SiSSe (Pmm2) was studied in r2SCAN+D3(BJ), where its calculated density equals 3.379 g/cm³, its average nearest-neighbour interatomic distance equals 2.201 Å, its unit-cell parameter a equals 3.405 Å, its b-axis lattice constant equals 3.507 Å, its length of lattice vector c equals 5.724 Å and its mean distance d_avg of the 4 nearest atoms from the Si site equals 2.221 Å. In the lab, SiSSe (phase not stated) shows a density of 2.67 g/cm³ (orthorhombic, shock-synthesised, X-ray density).

AgCdTi4 (Pmmn) was studied in DFT (PBEsol), where its calculated density equals 6.671 g/cm³, its average nearest-neighbour interatomic distance equals 2.792 Å, its unit-cell parameter a equals 2.848 Å, its b-axis lattice constant equals 12.69 Å, its length of lattice vector c equals 5.670 Å and its mean distance d_avg of the 12 nearest atoms from the Ag site equals 2.940 Å.

Within r2SCAN+D3(BJ), VBr3 (C2/m) is found to have a calculated density of 4.458 g/cm³, an average nearest-neighbour interatomic distance of 2.533 Å, a unit-cell parameter a of 6.368 Å, a b-axis lattice constant of 11.06 Å, a length of lattice vector c of 6.490 Å and a ∠(a, c) of the conventional cell of 108.7 degrees. When VBr3 (R-3) is measured, the density is 4.41 g/cm³ (X-ray density).

Within r2SCAN meta-GGA, VIn2Cl5Br (I4mm) is found to have a calculated density of 3.763 g/cm³, an average nearest-neighbour interatomic distance of 2.514 Å, a unit-cell parameter a of 6.737 Å, a length of lattice vector c of 10.46 Å and a mean distance d_avg of the 12 nearest atoms from the In site of 3.505 Å.